First-principles data

DFT-r2SCAN run on Ti6O2N (No. 162) finished: magnetic moment per atom = 0.0 μB/atom
DFT-r2SCAN run on BiSc4Te3 (No. 194) finished: magnetic moment per atom = 0.0 μB/atom
DFT-r2SCAN run on Ca2LaRuO6 (No. 7) finished: magnetic moment per atom = 0.0 μB/atom
DFT-HSE06 run on TlLaO3 (No. 11) finished: magnetic moment per atom = 0.0 μB/atom
DFT-r2SCAN run on ZnCr2Te4 (No. 227) finished: magnetic moment per atom = 0.9 μB/atom
DFT-r2SCAN run on Sc2BiSb (No. 166) finished: magnetic moment per atom = 0.0 μB/atom
r²SCANh run on MgZnSnO4 (No. 74) finished: magnetic moment per atom = 0.0 μB/atom
DFT-HSE06 run on ZnAlPS (R3m) finished: magnetic moment per atom = 0.0 μB/atom
B3LYP run on chalcopyrite LiAlTe2 finished: magnetic moment per atom = 0.0 μB/atom
DFT-r2SCAN run on Sr2CuGeSi2 (No. 69) finished: magnetic moment per atom = 0.0 μB/atom
DFT-r2SCAN run on TiFe7 (No. 47) finished: magnetic moment per atom = 2.0 μB/atom
DFT-r2SCAN run on Sc10Tl3Sb3 (No. 189) (remark: the magnetic order is undecided) finished: magnetic moment per atom = 0.1 μB/atom
DFT-PBEsol run on Ca3Ni2Sn7 (No. 65) finished: magnetic moment per atom = 0.0 μB/atom
DFT-r2SCAN run on YZr3Ir2 (No. 26) finished: magnetic moment per atom = 0.0 μB/atom
DFT-r2SCAN run on Ti4GaN2 (No. 194) (remark: the magnetic order is undecided) finished: magnetic moment per atom = 0.0 μB/atom
DFT-r2SCAN run on Ta7Mo5 (No. 65) finished: magnetic moment per atom = 0.0 μB/atom
r²SCAN+U run on CaCrF6 (No. 148) (remark: the magnetic order is undecided) finished: magnetic moment per atom = 0.2 μB/atom
DFT-r2SCAN run on ScNi2Ga (No. 225) finished: magnetic moment per atom = 0.0 μB/atom
DFT-r2SCAN run on Y3InO6 (No. 58) finished: magnetic moment per atom = 0.0 μB/atom
DFT-r2SCAN run on Ti4CuO2 (Cmcm) finished: magnetic moment per atom = 0.0 μB/atom
r²SCAN+rVV10 run on Na2HgI4 (No. 121) finished: magnetic moment per atom = 0.0 μB/atom
DFT-PBEsol run on Hf2PdSb3 (P-4m2) finished: magnetic moment per atom = 0.0 μB/atom
DFT-r2SCAN run on Mg2AgIn (No. 225) finished: magnetic moment per atom = 0.0 μB/atom
DFT-r2SCAN run on Na4GaAl2Ge3O12Br (No. 9) finished: magnetic moment per atom = 0.0 μB/atom
DFT-HSE06 run on CuAu-I In0.5Al0.5As finished: magnetic moment per atom = 0.0 μB/atom
r²SCAN+rVV10 run on CdZn2S3 (No. 9) finished: magnetic moment per atom = 0.0 μB/atom
DFT-r2SCAN run on ThSc2 (No. 166) finished: magnetic moment per atom = 0.0 μB/atom
r²SCAN+rVV10 run on Y10Ta4O25 (Pm) finished: magnetic moment per atom = 0.0 μB/atom
r²SCAN+rVV10 run on Cu2GeTe2S (No. 44) finished: magnetic moment per atom = 0.0 μB/atom
HSE06+D3 run on Ga2ZrF6 (No. 164) finished: magnetic moment per atom = 0.0 μB/atom
HSE06+D3 run on InGeTe3 (No. 162) finished: magnetic moment per atom = 0.0 μB/atom
DFT-HSE06 run on Li4NH (No. 88) finished: magnetic moment per atom = 0.0 μB/atom